Compound, Symmetry, Case, Method, Remark, Result
TaMoW2, "Fm-3m, no. 225", -, r2SCAN meta-GGA, -, formation energy per atom -0.07 eV per atom
Ti4Co3Cu, "Pmmm, no. 47", -, r2SCAN meta-GGA, doubtful; without LO-TO splitting, highest Γ-point phonon frequency 295 cm-1
WV2, "Fd-3m, no. 227", -, RPA@r2SCAN, -, formation energy per atom -0.01 eV per atom
hexagonal CdSe, -, +0.75% [11-20] uniaxial strain, r2SCAN meta-GGA, -, strain energy per atom 0.213 meV/atom; uniaxial normal stress (compression negative) 0.314 GPa
BaAl2S4, "I422, no. 97", -, HSE06 hybrid DFT, without LO-TO splitting, highest Γ-point phonon frequency 519 cm-1
PdRh2Pt, "I-4m2, no. 119", -, r2SCAN meta-GGA, -, average volume per atom 14.4 Å^3/atom
LuSc2AlO6, "R3, no. 146", -, r2SCAN+D3(BJ)-ATM, -, effective mass of electrons 1.82 m_e
CaSr2Br6, "R-3m, no. 166", -, rVV10, -, formation energy per atom -2.37 eV per atom
CdHg2ZnTe4, P3m1, -, DFT (PBEsol), without LO-TO splitting, highest Γ-point phonon frequency 176 cm-1
BaAs, "P-62m, no. 189", -, optB86b-vdW, doubtful: it includes the strain energy of another functional's geometry, formation energy per atom -1.11 eV per atom
MgCd3S4, "R3m, no. 160", -, PET-OMAD-S (machine-learned potential), without LO-TO splitting, highest Γ-point phonon frequency 361 cm-1
Cd2HgZnS4, "P-4m2, no. 115", at the lattice parameters of Cd2HgZnSe4, r2SCAN meta-GGA, -, ⟨dNN⟩ 2.588 Å; mean distance between the sulfur site and the 4 closest atoms 2.612 Å
Sr5N2S2, C2/m, -, DFT (PBEsol), -, calculated bandgap 0.78 eV
K4Na2PAs, "P-6m2, no. 187", -, DFT (PBEsol), -, bulk modulus 18 GPa
YRu2GeSi, "I4mm, no. 107", -, DFT (PBEsol), -, formation energy per atom -0.81 eV per atom
Bi2CrAlO6, "R3, no. 146", -, HSE06 hybrid DFT, -, calculated bandgap 3.56 eV